Task: estimate the r2SCAN result for HfCa₂S₄ (Pbam).
Answer: electrons per atom (filled shells, Hf 5d) 2.5, electrons per atom (filled shells, S 3p) 5.1 and band centre from the valence band top (filled shells, S 3p) -2.11 eV

Q: What does r2SCAN give for ZrAsH (P-6m2)?
A: The electrons per atom (filled shells, Zr 4d) is 3.0, the band centre from the Fermi level (filled shells, Zr 4d) is -3.52 eV, the electrons per atom (filled shells, As 4s) is 1.5, the band centre from the Fermi level (filled shells, As 4s) is -11.22 eV, the electrons per atom (filled shells, As 4p) is 3.7 and the band centre from the Fermi level (filled shells, As 4p) is -3.04 eV.